Computed values

Q: What does DFT-r2SCAN give for the 193Ir Mössbauer spectrum of IrPd5 (space group P-6m2)?
A: The iridium isomer shift referenced to metallic iridium is 0.03 mm/s.

Q: What does DFT-r2SCAN give for ScRb2Si4O10F (space group P2_1/m, #11)?
A: The enthalpy of formation is -3.12 eV atom⁻¹.

Q: What does r2SCAN+rVV10 give for BiFeLa3 (space group P6_3/mmc, #194)?
A: The mean atoms-in-molecules (AIM) basin volume for La is 26.0 Å³, the mean atoms-in-molecules (AIM) basin volume for Fe is 19.0 Å³ and the mean atoms-in-molecules (AIM) basin volume for Bi is 45.3 Å³.

Q: What does DFT-r2SCAN give for AlTi (space group Cmcm, #63) (remark: metallic, and in good metals electrons carry most of the heat)?
A: The Pugh's ductility index (B/G) is 1.86, the longitudinal acoustic velocity is 7.41 km s⁻¹, the transverse sound velocity is 4.14 km s⁻¹, the average sound velocity is 4.61 km s⁻¹, the Debye temperature TD is 541 K and the theoretical minimum κL is 1.4 W/mK.

Task: estimate the r2SCAN+rVV10 result for PuRbCl5 (space group C2/c, #15).
Answer: effective mass of holes at 6° to the ab-plane normal 3.4 m0, m*h,b 3.7 m0 and m* of holes at 6° from the a-axis 8.8 m0

Task: estimate the r2SCAN shifted to the HSE06 gap result for Na3OsO6H2 (space group P2_1/m, #11).
Answer: index of refraction at 589 nm for light polarized 18° from the c-axis 2.02, refractive index n along [010] at λ = 589 nm 2.22 and 589 nm refractive index along an indicatrix axis inclined at 46° to a 2.22

Q: What does DFT-r2SCAN give for Ni4Cr (space group I4/m, #87)?
A: The resistivity–mean free path product along the worst axis is 10.5 ×10⁻¹⁶ Ω m².

Q: What does r2SCAN+rVV10 shifted to the HSE06 gap give for Tl2AsCl5 (space group I4mm)?
A: The long-wavelength refractive index is 2.10, the high-frequency dielectric constant ε∞ is 4.40, the real part of the complex refractive index at 589 nm is 2.18, the static electronic birefringence is 0.144, the Δn(589 nm) is 0.175 and the Abbe value is 19.